Computed values

Q: What does GGA-PBEsol give for Rb₂SrCd₂O₄ (No. 12)?
A: The static dielectric constant ε0 is 10.

Task: estimate the r²SCAN result for NaLuS2 (R-3m) (-3% biaxial strain in the (0001) plane).
Answer: static dielectric constant ε0 11

Q: What does r²SCAN give for KNa₂ZnH₅ (No. 71) (ε_biax = -1.5% in the (001) plane, all other strains zero)?
A: The static dielectric constant ε0 is 13.

Q: What does r²SCAN give for MgZn₂SeTe₂ (No. 44) (under +2.25% shear between [100] and [010])?
A: The static dielectric constant ε0 is 9.